DFT results

[r²SCAN] monoclinic FePd6Cu2 in No. 12: minimum Fe–Pd interatomic distance = 2.56 Å, minimum Pd–Cu interatomic distance = 2.61 Å
[r2SCAN+rVV10] cubic K6BaBr8 in No. 225: minimum Ba–Br interatomic distance = 3.18 Å, minimum K–Br interatomic distance = 3.29 Å
[r²SCAN] Ag5SbS4 in Immm: minimum Ag–S interatomic distance = 2.52 Å, minimum Sb–S interatomic distance = 2.74 Å
[r²SCAN] tetragonal Ca2NiPt4Sb3 in No. 115: minimum Pt–Sb interatomic distance = 2.56 Å, minimum Ni–Pt interatomic distance = 2.58 Å, minimum Ca–Sb interatomic distance = 3.41 Å
[r²SCAN] cubic Li4TlF7 in No. 216: minimum Li–F interatomic distance = 1.84 Å, minimum Tl–F interatomic distance = 2.18 Å
[r²SCAN] orthorhombic SrIrIn3 in No. 62: minimum Ir–In interatomic distance = 2.66 Å, minimum Sr–In interatomic distance = 3.35 Å
[r2SCAN+U] KPu2I6 in P-31m: minimum Pu–I interatomic distance = 3.18 Å, minimum K–I interatomic distance = 3.55 Å
[r2SCAN+rVV10] monoclinic K2Y2HfTe6 in No. 12: minimum Hf–Te interatomic distance = 2.91 Å, minimum Y–Te interatomic distance = 3.07 Å, minimum K–Te interatomic distance = 3.46 Å
[r2SCAN+rVV10] triclinic ReTe2 (rhenium ditelluride) in No. 2: minimum Re–Te interatomic distance = 2.60 Å
[r²SCAN] monoclinic SrPuO2Cl in No. 11: minimum Pu–O interatomic distance = 2.14 Å, minimum Sr–O interatomic distance = 2.41 Å, minimum Pu–Cl interatomic distance = 3.02 Å
[r²SCAN] tetragonal LaNiZn2Ga in No. 123: minimum Ni–Ga interatomic distance = 2.27 Å, minimum Ni–Zn interatomic distance = 2.30 Å, minimum La–Zn interatomic distance = 3.23 Å
[r²SCAN] tetragonal LiLa2AgO2Se2 in No. 115: minimum La–O interatomic distance = 2.39 Å, minimum Ag–Se interatomic distance = 2.67 Å, minimum Li–Se interatomic distance = 2.67 Å
[r²SCAN] monoclinic Rh7In3 in No. 12: minimum Rh–In interatomic distance = 2.66 Å, nearest-neighbour Rh–Rh distance = 2.71 Å
[r²SCAN] monoclinic Mg4Ag2Ga3 in No. 12: nearest-neighbour Ga–Ga distance = 2.65 Å, minimum Mg–Ga interatomic distance = 2.81 Å, minimum Ag–Ga interatomic distance = 2.86 Å
[r2SCAN+U] trigonal AcMnAsO6 in No. 149: minimum As–O interatomic distance = 1.84 Å, minimum Mn–O interatomic distance = 1.90 Å, minimum Ac–O interatomic distance = 2.52 Å
[r2SCAN+rVV10] monoclinic Cs4ZnS3 in No. 14: minimum Zn–S interatomic distance = 2.25 Å, minimum Cs–S interatomic distance = 3.37 Å
[r2SCAN+rVV10] C14H18Cl2N2O2 in P-1: minimum H–N interatomic distance = 1.02 Å, minimum C–H interatomic distance = 1.08 Å, minimum C–O interatomic distance = 1.23 Å, nearest-neighbour C–C distance = 1.39 Å, minimum C–Cl interatomic distance = 1.81 Å
[r²SCAN] monoclinic K4Ti2(PO4)F9 in No. 14: minimum P–O interatomic distance = 1.50 Å, minimum Ti–F interatomic distance = 1.85 Å, minimum K–F interatomic distance = 2.57 Å
[r²SCAN] triclinic Ni7PdSi8 in No. 2: minimum Ni–Si interatomic distance = 2.24 Å, minimum Pd–Si interatomic distance = 2.36 Å
[r2SCAN+rVV10] Rb2YInI6 in R3: minimum Y–I interatomic distance = 3.02 Å, minimum In–I interatomic distance = 3.34 Å, minimum Rb–I interatomic distance = 3.63 Å
[r²SCAN] Y2Pt9Al16 in Immm: minimum Pt–Al interatomic distance = 2.46 Å, minimum Y–Pt interatomic distance = 3.25 Å
[r²SCAN] tetragonal Ca2MnPd4As3 in No. 115: minimum Pd–As interatomic distance = 2.42 Å, minimum Mn–Pd interatomic distance = 2.59 Å, minimum Ca–As interatomic distance = 3.14 Å
[r²SCAN] Ho2Ru2O7 pyrochlore: minimum Ru–O interatomic distance = 1.99 Å, minimum Ho–O interatomic distance = 2.19 Å
[r2SCAN+U] cubic Li4VF7 in No. 216: minimum Li–F interatomic distance = 1.78 Å, minimum V–F interatomic distance = 1.96 Å